Ag2 Cl3 Na1(100) slab (No. 139), 3.9 Å thick / HISS / calculated band gap: 4.36 eV
Be1 Hg1 S4 Zn2 (No. 160) / DFT-PBEsol / calculated band gap: 0.98 eV
Ni1 Si1 W1, (001)-cut slab, ca. 10 Å thick, in the ordered crystal's own setting, outermost W sites occupied by Ti / DFT-HSE06 / calculated band gap: 0.00 eV
Co4 Ru1 Zr5(110) slab (No. 123), 9.0 Å thick / DFT-HSE06 / calculated band gap: 0.00 eV
In1 Sb1 Se3 (No. 36) / GW (G0W0 from PBEsol) / calculated band gap: 0.59 eV [observed: In1 Sb1 Se3 (α, orthorhombic): band gap 1.1 eV]
Mo1 Nb2 Zn1(110) slab (No. 123), 11.5 Å thick / rev-vdW-DF2 / calculated band gap: 0.00 eV
B1 Co1 Ni2(110) slab (No. 63), 10.3 Å thick / DFT-HSE06 / calculated band gap: 0.00 eV
Zr5AgIn4 (P4/mmm), (101) surface, 9.2 Å film / DFT-r2SCAN / calculated band gap: 0.00 eV